WC gives TlPd2La2 (P4/mbm) (at 4.5 GPa) a theoretical band gap of 0.00 eV.

SOGGA11 predicts that V3TaGe8 (Immm) has a density of states within about 0.4 eV of the Fermi level of 0.441 states/eV per atom.

DFT (PBEsol) predicts that Ag2O3 (Fdd2) ((100) in-plane biaxial strain of -1%) has a mean electron effective mass of 0.91 electron masses.

r2SCAN meta-GGA predicts that Pu3Al (P4mm) (+2.4% biaxial strain in the (001) plane) has a density of states within about 0.4 eV of the Fermi level of 1.357 states/eV per atom and a largest spin moment on one atom of 4.507 μB.

rVV10 predicts that WNbHf4Se6Te6 (P1) has a density of 7.486 g/cm³, a mean distance to the nearest neighbour of 2.682 Å, a lattice constant a of 7.561 Å, a lattice constant b of 7.573 Å, a lattice constant c of 10.02 Å and a mean distance from the W site to its 6 nearest neighbours of 2.749 Å.

r2SCAN meta-GGA gives InZn4Cu5 (P4/mmm) a density of states within about 0.2 eV of the Fermi level of 0.220 states/eV per atom.

HSE06+BSE gives Pb3P2O8 (C2/m) a refractive index at 589 nm with excitons of 2.216. Experimentally, Pb3P2O8 (C2/c) has a refractive index of 1.97.

MACE-MPA-0 (machine-learned potential) predicts that FeCuCaP2 (I-4m2) (remark: not the ground state) has a formation energy of -0.62 eV per atom.